{"compound": "indium gallium zinc oxide", "space_group": "P2/m, no. 10", "system": "complex of a zinc-on-gallium antisite defect and indium-site tin, Ga and Zn in ordered rows, defect charge +1, total spin 1/2, In site: mean In–O 2.19 Å (×6), approximate point group Cs", "method": "r²SCAN on HSE06 geometries", "total gallium spin population [electrons]": -0.01, "total indium spin population [electrons]": 0.00, "total oxygen spin population [electrons]": 0.95, "total tin spin population [electrons]": 0.00, "total zinc spin population [electrons]": 0.06}
{"compound": "α-cristobalite SiO2(101) with 4.9 single silanols per nm², after adsorbing 4.9 HF per nm²", "system": "removal of one surface atom as SiF4(g), 1.63 nm² cell", "method": "HSE06//r²SCAN+rVV10", "remark": "not checked against measurements; an upper bound", "minimum removal energy over the sites sampled, any ligands coming from the surface [eV]": 4.58}